Simulation summary

Within r2SCAN + T-matrix and Boltzmann transport, O substituting for As (OAs) in ZB GaAs (q = +1, no scattering by free electrons or holes) (remark: this method missed its lab check on dopants that give free carriers; the defect's scattering is probably a little low) is found to have a lattice thermal conductivity at 300 K for a defect concentration of 1 × 10¹⁷ cm⁻³ of 42.5 W m⁻¹ K⁻¹, a lattice thermal conductivity at 300 K for a defect concentration of 1 × 10¹⁸ cm⁻³ of 41.8 W m⁻¹ K⁻¹, a lattice heat conductivity for 1 × 10¹⁹ defects per cubic centimeter at 300 K of 36.8 W m⁻¹ K⁻¹, a lattice thermal conductivity at 300 K for a defect concentration of 1 × 10²⁰ cm⁻³ of 21.4 W m⁻¹ K⁻¹ and a lattice thermal conductivity at 300 K for a defect concentration of 1 × 10²¹ cm⁻³ of 8.15 W m⁻¹ K⁻¹.

Within DFT (r2SCAN), a Si monovacancy complexed with F at an interstitial site (V_Si–F_i) in zinc-blende Si0.5Ge0.5 (chemically ordered alloy, total spin moment of 0 μ_B in the +1 charge state and 1 μ_B in the 0 charge state) (remark: the same atoms are lower as another defect; this method missed its lab check) is found to have a trap level Et − Ev (+1/0) of 0.13 eV and a donor ionization energy (+1/0) of 0.64 eV.

Within rev-vdW-DF2, CH3O adlayer on Al-terminated Al3Ti(110) (A = 1.4 nm²) (remark: not checked against measurements) is found to have an adlayer energy of formation normalized per adsorbate, 0.7 adsorbates per nm², reference gases CH4, H2O and H2 of -0.27 eV, an adlayer energy of formation normalized per adsorbate, 2.9 adsorbates per nm², reference gases CH4, H2O and H2 of -0.35 eV, an adlayer energy of formation normalized per adsorbate, 4.3 adsorbates per nm², reference gases CH4, H2O and H2 of -0.30 eV, an adlayer energy of formation normalized per adsorbate, 5.7 adsorbates per nm², reference gases CH4, H2O and H2 of -0.26 eV and an adlayer energy of formation normalized per adsorbate, 7.1 adsorbates per nm², reference gases CH4, H2O and H2 of -0.23 eV.

Within RPBE//rev-vdW-DF2, *AlH3I → *AlH2I + *H on theta-CuAl2(001) (Al-terminated) is found to have an energy barrier for the surface reaction from the adsorbed initial state of 0.45 eV.

Within hybrid DFT (HSE06), Ge substituting for P (GeP) in cubic ordered InAs0.25P0.75 (space group P-43m, #215) (chemically ordered alloy) (remark: not checked against measurements) is found to have a highest stable defect charge state of 0.00 e and a lowest stable charge state of -1 e.

Within harmonic transition-state theory on RPBE//rev-vdW-DF2, Br atom transfer from adsorbed SiBrCl3 to the Si-terminated NbSi2(10-12) surface, leaving SiCl3* (remark: the reactant is unbound in this method, so this means little) is found to have a log10 of the forward rate constant in s⁻¹ at 200 °C of 5.9, a log10 of the forward rate constant in s⁻¹ at 300 °C of 7.1 and a log10 of the forward rate constant in s⁻¹ at 400 °C of 7.9.

Within RPBE//rev-vdW-DF2, SiHI adsorbed on the Si/Ti termination of Ti5Si3(0001) (remark: the same calculation in rev-vdW-DF2 missed its lab check; its magnetic state may differ from rev-vdW-DF2's; the program warned about an electronic state) is found to have a reaction energy to form it from the gases SiH4, HI and H2 of -1.92 eV.

P at the Ru(0001)/Ta-terminated WC-type TaN(0001) coincidence interface (one solute per 1.01 nm² of interface, lattice-matched at 16:13 surface cells with a 13.9° twist, mismatch strain of 2.2% and 2.2% taken up by TaN) was studied in DFT-PBEsol (remark: not checked against measurements; an idealized interface, with no sites tried inside the TaN), where its ΔE_seg for the most stable segregation site, bulk Ru substitutional reference (negative = attractive) equals -1.42 eV.

CrB-type AlZr ((001) single crystal, transport along [100], fully diffuse surface scattering (p = 0)) was studied in r2SCAN + a Boltzmann size-effect model (remark: not checked against measurements; its bulk resistivity comes from a calculation that missed its lab check), where its thin-film resistivity at 295 K and 5 nm thickness equals 21.2 μΩ-cm, its thin-film resistivity at 295 K and 10 nm thickness equals 19.1 μΩ-cm and its thin-film resistivity at 295 K and 20 nm thickness equals 18.1 μΩ-cm.

Within r2SCAN+rVV10, one Ta atom on free-standing monolayer 1H-WSe2 with two neighbouring Se vacancies in the upper face (at the transition state for passing through) is found to have a height relative to the layer mid-plane (negative below) of -3.03 Å, a Ta Bader charge of 0.96 e, a local magnetic moment on the Ta atom from Hirshfeld partitioning of 2.18 μ_B, a net magnetic moment (spin) of 3 μ_B, a closest Ta–Se distance of 2.44 Å and a closest Ta–W distance of 2.94 Å.

A Zn atom (bonded to 4 O; 3.66 Å from the defect) at an O vacancy holding one H (charge +1; as H on metal; the missing O was bonded to 2 In and 1 Zn; nearest metals In at 1.9 Å, In at 2.0 Å, In at 3.2 Å, Zn at 3.4 Å and In at 3.4 Å) in low-density amorphous InGaZnO4 (5.53 g/cm³) was studied in LAK on r2SCAN geometries (remark: such values missed their lab check; a learned potential made the glass; includes a lasting rearrangement of the glass; the sign means little, as η is near 1), where its QCC C_Q for Zn-67 equals -10.8 MHz.

wurtzite GaN co-doped with Sr (12.5% of cation sites) and Ge (12.5% of cation sites) (zero external stress, random alloy modelled by one Ga36Sr6Ge6N48 SQS) was studied in r2SCAN+rVV10, where its volume/cation equals 24.51 Å³, its c/a lattice parameter ratio equals 1.618 and its average internal parameter u equals 0.3785.

Within CCSD(T)//ωB97X-D3(BJ), the gas-phase reaction NH3 + cyclo[OSiH2OSiH2OSiH2] → NH2SiH2OSiH2OSiH2OH (second reactant: a molecular model of a siloxane ring of three Si; surface modeled: silica) (remark: not checked against measurements) is found to have a 298 K reaction enthalpy of 23.9 kJ mol⁻¹.

Within HSE06 on r2SCAN geometries, an In atom (neighbours O at 2.13, 2.13, 2.17, 2.23, 2.30 and 2.51 Å; nearest metal In at 3.16 Å; 5.2 Å from the defect) at an O vacancy (charge +1; the missing O was bonded to 4 In; nearest metals In at 2.0 Å, In at 2.4 Å, In at 2.6 Å, In at 2.6 Å and Zn at 3.3 Å) in a-In–Ga–Zn–O with cation ratio In:Ga:Zn = 5:1:3 (remark: not checked against measurements; a learned potential made the glass; it may ionize in a larger cell; this method's Ga and In couplings were 30 to 70% too small in two measured radicals; the isotropic part lacks core polarization) is found to have an a_iso(¹¹⁵In) of 104 MHz, a ¹¹⁵In hyperfine coupling tensor principal component (smallest in magnitude) of 103 MHz, a ¹¹⁵In hyperfine interaction along the principal axis of second-strongest coupling of 103 MHz and an A_max(¹¹⁵In) (hyperfine principal value of largest magnitude) of 108 MHz.

Within HSE06 on r2SCAN geometries, an In atom (bonded to 6 O; 2.60 Å from the defect) at an O vacancy (charge +2; the missing O was bonded to 3 In and 1 Zn; nearest metals Zn at 1.9 Å, In at 2.3 Å, In at 2.6 Å, In at 2.7 Å and In at 3.2 Å) in amorphous indium-zinc oxide (2:1 In:Zn) (remark: such values missed their lab check, which had only other elements; a learned potential made the glass) is found to have a ¹¹⁵In quadrupolar coupling constant C_Q of -293 MHz.

A free-standing 1.94 nm thick (100) film of RhAl (space group Pm-3m) (13 atomic layers, both faces Al-terminated, 300 K, current along [011]) was studied in DFT (r2SCAN) (remark: not checked against measurements; magnetic here, unlike the bulk, perhaps spuriously), where its ballistic conductance divided by width (Gb/W) equals 13.1 G₀/nm, its ballistic electrical conductance divided by cross-section area equals 0.523 ×10¹⁵ S/m², its ballistic conductance per unit area normalised by its bulk value equals 1.27, its (σ/τ)/(σ/τ)_bulk at equal constant τ equals 1.02 and its percentage of ballistic conductance carried by majority-spin electrons equals 66 %.